Computed values

compound & method & remark & result & observed \\
\hline
As$_{2}$S$_{3}$(010) covered by ZrTe(11-20) & r²SCAN+rVV10 with HSE06 band edges & this method failed a lab check: a barrier's change between two metals on one substrate & electron Schottky barrier 1.43 eV; hole Schottky barrier 1.27 eV & - \\
ScPtSb(110) covered by Ho(10-11) & r²SCAN+rVV10 with HSE06 band edges & this method failed a lab check: a barrier's change between two metals on one substrate; 4f levels left out & electron Schottky barrier 0.682 eV; hole Schottky barrier 0.0949 eV & - \\
TiO$_{2}$(110) [P4$_{2}$/mnm] covered by hexagonal C(0001) & r²SCAN+rVV10 with HSE06 band edges & this method failed a lab check: a barrier's change between two metals on one substrate & electron Schottky barrier 0.671 eV; hole Schottky barrier 2.70 eV & - \\
PtSe$_{2}$ monolayer in contact with TaC(100) & r²SCAN+rVV10 with HSE06 band edges & this method failed a lab check: a barrier's change between two contacts, against spectra & electron Schottky barrier 0.585 eV; hole Schottky barrier 1.16 eV & - \\
a-P$_{0.7}$Si$_{0.3}$O$_{2.35}$/4H-SiC interface & r²SCAN with hybrid band edges & a learned potential made the glass; this method failed a lab check: barrier for electrons & CBM of P$_{0.7}$Si$_{0.3}$O$_{2.35}$ relative to 4H-SiC 4.76 eV & - \\
YAlO$_{3}$(100) covered by TiSi(110) & r²SCAN+rVV10 with HSE06 band edges & this method failed a lab check: a barrier's change between two metals on one substrate & electron Schottky barrier 3.10 eV; hole Schottky barrier 4.25 eV & - \\
P-6m2 NbN(10-10) on Fm-3m SrO(100) & r²SCAN+rVV10 with HSE06 band edges & this method failed a lab check: a barrier's change between two metals on one substrate & electron Schottky barrier 3.96 eV; hole Schottky barrier 0.813 eV & - \\
Pd$_{2}$Si/ZnSe(110) stack & r²SCAN with HSE06 band edges & this method failed a lab check: a barrier's change between two contacts on one III–V crystal; this method failed a lab check: a barrier's change between two nitrides or other such compounds on Si or Ge & electron Schottky barrier 1.04 eV; hole Schottky barrier 1.25 eV & - \\
R-3m Bi(0001) on I-42d CuAlS2(110) & r²SCAN+rVV10 with HSE06 band edges & this method failed a lab check: a barrier's change between two metals on one substrate & electron Schottky barrier 1.53 eV; hole Schottky barrier 1.60 eV & - \\
Pmmn Ag3Sn(100) on Fd-3m ZnRh2O4(111) & r²SCAN+rVV10 with HSE06 band edges & this method failed a lab check: a barrier's change between two metals on one substrate & electron Schottky barrier 1.57 eV; hole Schottky barrier 1.36 eV & - \\
P4/mmm BaNb4O6(001) on R-3 CaPdF6(11-20) & r²SCAN+rVV10 with HSE06 band edges & this method failed a lab check: a barrier's change between two metals on one substrate & electron Schottky barrier 0.655 eV; hole Schottky barrier 3.78 eV & - \\
MoTe$_{2}$ monolayer in contact with Mg(0001) & r²SCAN+rVV10 with HSE06 band edges & this method failed a lab check: a barrier's change between two contacts, against spectra & electron Schottky barrier 0.474 eV; hole Schottky barrier 0.902 eV & - \\
SrTiO$_{3}$(100) covered by IrO$_{2}$(110), lattice match 2 & r²SCAN+rVV10 with HSE06 band edges & this method failed a lab check: a barrier's change between two metals on one substrate & electron Schottky barrier 0.804 eV; hole Schottky barrier 2.53 eV & - \\
WSSe monolayer (S side down) in contact with Ru(10-10) & r²SCAN+rVV10 with HSE06 band edges & this method failed a lab check: a barrier's change between two contacts, against spectra & electron Schottky barrier 0.684 eV; hole Schottky barrier 1.25 eV & - \\
RbHoSe$_{2}$(0001) covered by MnPt(110) & r²SCAN+rVV10 with HSE06 band edges & this method failed a lab check: a barrier's change between two metals on one substrate; 4f levels left out & electron Schottky barrier 2.52 eV; hole Schottky barrier 0.0489 eV & - \\
Pnma IrGe(001) on P-3m1 Nd2O3(01-11) & r²SCAN+rVV10 with HSE06 band edges & this method failed a lab check: a barrier's change between two metals on one substrate; 4f levels left out & electron Schottky barrier 2.14 eV; hole Schottky barrier 3.14 eV & - \\
Rh(111) on top of bismite-type Bi$_{2}$O$_{3}$(−101) & r²SCAN+rVV10 with HSE06 band edges & - & electron Schottky barrier 1.71 eV & - \\
a-Hf$_{2}$Y$_{2}$O$_{7}$/GaN interface & r²SCAN with hybrid band edges & a learned potential made the glass; this method failed a lab check: barrier for electrons & CBM of Hf$_{2}$Y$_{2}$O$_{7}$ relative to GaN 1.73 eV & - \\
K/InGaP$_{2}$(001) stack & r²SCAN with HSE06 band edges & this method failed a lab check: a barrier's change between two contacts on one III–V crystal; this method failed a lab check: a barrier's change between two nitrides or other such compounds on Si or Ge & electron Schottky barrier 0.264 eV; hole Schottky barrier 1.47 eV & - \\
Lu$_{3}$Si$_{5}$/InAs(001) stack & r²SCAN with HSE06 band edges & this method failed a lab check: a barrier's change between two contacts on one III–V crystal; this method failed a lab check: a barrier's change between two nitrides or other such compounds on Si or Ge & electron Schottky barrier -0.484 eV; hole Schottky barrier 0.733 eV & - \\
cubic GaN(100) covered by TiN(100) & r²SCAN+rVV10 with HSE06 band edges & this method failed a lab check: a barrier's change between two metals on one substrate & electron Schottky barrier 1.22 eV; hole Schottky barrier 1.78 eV & TiN on GaN: Schottky barrier for electrons 0.61 eV \\
YF$_{3}$(010) covered by Ti$_{3}$B$_{4}$(001) & r²SCAN+rVV10 with HSE06 band edges & this method failed a lab check: a barrier's change between two metals on one substrate & electron Schottky barrier 2.47 eV; hole Schottky barrier 7.84 eV & - \\
AlInN$_{2}$(100) [wurtzite (11-20)] covered by tetragonal YSi$_{2}$(001) & r²SCAN+rVV10 with HSE06 band edges & this method failed a lab check: a barrier's change between two metals on one substrate & electron Schottky barrier 0.426 eV; hole Schottky barrier 2.09 eV & - \\
monolayer GaSe on Al(100) & r²SCAN+rVV10 with HSE06 band edges & this method failed a lab check: a barrier's change between two contacts, against spectra & electron Schottky barrier 1.02 eV; hole Schottky barrier 1.97 eV & - \\